{"compound": "SiCl4* → SiCl3* + Cl*, Co/Si-terminated CoSi(100), 1.3 iPr-amd nm⁻² precoverage", "system": "1.56 nm² cell, iPr-amd: N,N'-diisopropylacetamidinate", "method": "harmonic transition-state theory on rev-vdW-DF2", "remark": "this method missed its lab check on clean surfaces' barriers; any barrier to entering the layer is left out; DFT didn't follow the whole path; may be too fast, as any rise to the separated fragments isn't counted", "log₁₀ of the reaction probability per gas-surface collision at 300 °C, without blocking by the layer": -4.1}
{"compound": "rhombohedral Bi3SbTe6", "space_group": "R-3m", "system": "Si_Te, an ordered alloy, on the 6c site with 3 Bi neighbours at a mean 3.07 Å", "method": "HSE", "shortest Si–Te bond length, q = +4 [angstrom]": 2.58, "Si displacement from the ideal lattice site, charge state +4 [angstrom]": 2.24, "shortest Si–Te bond length, q = 0 [angstrom]": 2.61, "Si displacement from the ideal lattice site, charge state 0 [angstrom]": 0.21, "shortest Si–Bi bond length, q = -2 [angstrom]": 2.80, "Si displacement from the ideal lattice site, charge state -2 [angstrom]": 0.20}
{"compound": "In-Ga-Zn oxide (amorphous, 2:3:1 metal atomic ratio)", "system": "In atom (bonded to 5 O; 3.95 Å from the defect) at interstitial H (charge +1; as a hydroxyl; nearest metals Ga at 2.4 Å, Ga at 2.6 Å, In at 2.7 Å, Ga at 2.8 Å and Ga at 3.0 Å)", "method": "LAK on r²SCAN geometries", "remark": "such values missed their lab check, which had only other elements; a learned potential made the glass", "nuclear quadrupole interaction constant C_Q(¹¹⁵In) [MHz]": 162}
{"compound": "reaction Rh(C2H4)2(acac)* → Rh(C2H4)(acac)* + C2H4* on Rh(111) precovered with 7.6 CO per nm²", "system": "1.57 nm² cell, acac: acetylacetonate", "method": "harmonic transition-state theory on rev-vdW-DF2", "remark": "this method missed its lab check on clean surfaces' barriers; the barrier may be far too high, as the path may not begin at the reactant's lowest pose; a lower path may have been missed; no saddle was found on the path; may be too fast, as any rise to the separated fragments isn't counted", "200 °C forward rate constant, log10(k/s⁻¹)": 7.6, "300 °C forward rate constant, log10(k/s⁻¹)": 9.1, "400 °C forward rate constant, log10(k/s⁻¹)": 10.2}
{"compound": "monoclinic zirconium(IV) oxide", "space_group": "P2_1/c", "system": "Pd_Zr, net spin 0 μB at charge 0 and 1 μB at charge -1", "method": "HSE06 + one-dimensional multiphonon theory", "remark": "the host also self-traps holes; other routes probably dominate; such values missed their lab check badly, and real capture can be far faster", "direct multiphonon hole capture cross-section at 300 K, charge state -1 [cm²]": 5.4e-19, "direct multiphonon hole capture cross-section at 150 K, charge state -1 [cm²]": 4e-19, "direct multiphonon hole capture cross-section at 450 K, charge state -1 [cm²]": 1.1e-18, "direct multiphonon hole capture coefficient at 300 K for the defect in charge state -1 [cm³/s]": 3.5e-12, "E_a(σ_p) near 300 K, q = -1 before capture [eV]": 0.03}
{"compound": "gaseous InMe(PH3)", "system": "name: methyl(phosphine)indium", "method": "binary-encounter-Bethe (BEB) theory on G0W0 levels//ωB97X-D3(BJ)", "remark": "this method missed its lab check", "total electron ionization (EI) cross-section maximum [Å²]": 13.8}
{"compound": "gas-phase ion-pair formation e⁻ + Cr(CO)5(CNMe) → Cr(CO)5⁺ + CNMe⁻ (as loosely held pieces) + e⁻", "system": "CNMe: methyl isocyanide", "method": "PBE0-D3(BJ)//ωB97X-D3(BJ)", "remark": "not checked against measurements; the double hybrid and the other functionals disagree; a ground state's spin is unsure", "E_th (thermochemical, 0 K) [eV]": 10.33}
{"compound": "(101)-oriented alpha-cristobalite SiO2 with 4.9 Q3 Si-OH surface sites per nm²", "system": "band of the rock of CH3 bonded to Hf (mixed with the motion of the slab's own bonds; 3 modes per cell) at the reacting site after the step O-H* + Hf(MeCp)2Me(OMe) → O-Hf(MeCp)Me(OMe)* + MeCpH, 1.6 nm² cell", "method": "GGA-PBEsol", "remark": "not checked against measurements; the product may have lower forms; less sure, as it couples to atoms that were held", "infrared intensity I_⊥ (per cell, field perpendicular to the surface plane) [km/mol]": 8.1}
{"compound": "rock-salt PbSe", "space_group": "Fm-3m", "system": "interstitial Mo", "method": "r²SCAN+rVV10", "remark": "the spin is unsure; a lower state may be missing", "N_unpaired (q = +4)": 2, "N_unpaired (q = +3)": 3, "N_unpaired (q = +2)": 4, "μ_Mo in the PAW sphere at defect charge state q = +4 [Bohr magnetons]": 1.58, "μ_Mo in the PAW sphere at defect charge state q = +3 [Bohr magnetons]": 2.19, "μ_Mo in the PAW sphere at defect charge state q = +2 [Bohr magnetons]": 2.67}
{"compound": "In-Ga-Zn oxide (amorphous, 3:1:1 metal atomic ratio)", "system": "Zn atom (bonded to 5 O; 4.00 Å from the defect) at an O vacancy holding one H (charge +1; as H on metal; the missing O was bonded to 1 In and 2 Ga; nearest metals Ga at 1.9 Å, Ga at 2.2 Å, In at 2.8 Å, In at 3.4 Å and In at 3.5 Å)", "method": "r²SCAN", "remark": "such values missed their lab check; a learned potential made the glass", "⁶⁷Zn NMR quadrupolar coupling parameter C_Q [MHz]": -18.0, "electric-field-gradient (EFG) asymmetry η": 0.26}
{"compound": "aqueous conversion of [Zn(CH2N5)(OH)(H2O)3] (distorted trigonal bipyramidal, singlet, ligand bound by 1 ring N) to [Zn(CH2N5)(OH)(H2O)2] (tetrahedral, singlet, ligand bound by 1 ring N)", "system": "balanced by liquid water; ligand, in any protonation state: 5-aminotetrazolate", "method": "PBE0-D3(BJ)/SMD//B3LYP-D4 with no outer waters", "remark": "not checked against measurements", "standard Gibbs free energy change at 25 °C [kJ mol⁻¹]": -6.2}
{"compound": "aqueous cleavage of the Si-O bond of Si(NH2)3-OSiH3 (a cluster model of silicon oxynitride) by HO2⁻ (keeping its O-O bond)", "system": "3 further explicit waters, etchant at 1 mol/L, associative path", "method": "PBE0-D3(BJ)/SMD//B3LYP-D4", "remark": "this method missed its lab check; probably overstates the barrier, as another protonated group would leave first", "overall free-energy barrier ΔG‡ (25 °C, largest climb from the reactants or any earlier minimum) [kJ mol⁻¹]": 72.9, "log10 of the reaction rate per bond in 1/s from the Eyring equation at 25 °C with 1 M etchant": 0.0}